RbCo3O6, (010) film, about 13 Å thick (on the ordered crystal's own axes) by DFT-PBEsol => DOS within ~0.2 eV of EF 0.508 states/eV per atom, degree of spin polarisation around EF -80.64 %, highest spin magnetic moment among all atomic sites 1.795 μ_B
Ni1 Sc1 Sn1 in F-43m, #216 by DFT-PBEsol => DOS within ~0.2 eV of EF 1.058 states/eV per atom, mean Fermi velocity ⟨vF⟩ 2.853 10⁵ m/s, G_Hill 44.81 GPa, Young's modulus (Voigt–Reuss–Hill average) 117.7 GPa, single-crystal elastic constant C11 187.4 GPa, single-crystal elastic constant C12 63.70 GPa
Y2Pd6B in R-3m, (0001) surface, 9.3 Å film by r2SCAN+SOC => DOS within ~0.2 eV of EF 0.406 states/eV per atom
BaSr in I41/amd by DFT-PBEsol => DOS within ~0.2 eV of EF 1.120 states/eV per atom
Al5 Ni4 Ru1 in C2/m, #12, (100) face, 11.8 Å thick film by WC => DOS within ~0.2 eV of EF 0.437 states/eV per atom
Hf2ZnC in P63/mmc, (10-10) surface, 14.0 Å film by DFT (LDA) => DOS within ~0.2 eV of EF 0.663 states/eV per atom
Ag1 Sc1 Y2 in P4/mmm, #123, (110) face, 9.9 Å thick film by EV93 => DOS within ~0.2 eV of EF 1.500 states/eV per atom
Hf3VSe6Te2 in Pm, sheet, 1 layer by r2SCAN+D3(BJ) => DOS within ~0.2 eV of EF 0.267 states/eV per atom, degree of spin polarisation around EF 60.98 %, highest spin magnetic moment among all atomic sites 1.618 μ_B
Y2HfN3 in P-3m1 by TM => DOS within ~0.2 eV of EF 0.184 states/eV per atom
In1 Y2 Zn1 in P4/mmm, #123, (110) face, 5.1 Å thick film by DFT (LDA) (remark: doubtful) => DOS within ~0.2 eV of EF 1.286 states/eV per atom
Ag1 Ca5 in P4/mmm, #123 by DFT-PBEsol => DOS within ~0.2 eV of EF 1.051 states/eV per atom, G_Hill 10.55 GPa, Young's modulus (Voigt–Reuss–Hill average) 27.30 GPa, single-crystal elastic constant C11 43.21 GPa, single-crystal elastic constant C12 9.69 GPa, single-crystal elastic constant C13 16.68 GPa
Au1 Ir1 Sr4 in P4/mmm, #123, (101) face, 4.2 Å thick film by DFT-r2SCAN (remark: doubtful) => DOS within ~0.2 eV of EF 0.472 states/eV per atom
Ag6 Al1 in R-3, #148 by DFT-r2SCAN => DOS within ~0.2 eV of EF 0.291 states/eV per atom
As2 Ca1 Co1 Ru1 in I-4m2, #119, (100) face, 7.9 Å thick film by DFT-HSE06 => DOS within ~0.2 eV of EF 0.399 states/eV per atom
NiB in Cmcm, (001) surface, 7.4 Å film by DFT-PBEsol => DOS within ~0.2 eV of EF 0.338 states/eV per atom
tetragonal antiperovskite Cr3NAs, (100) face, 5.3 Å thick film by r2SCAN+rVV10 (remark: doubtful: the cells may be in different spin or electronic states, so their differences needn't come from the stated change) => DOS within ~0.2 eV of EF 0.251 states/eV per atom, degree of spin polarisation around EF 98.84 %, highest spin magnetic moment among all atomic sites 2.745 μ_B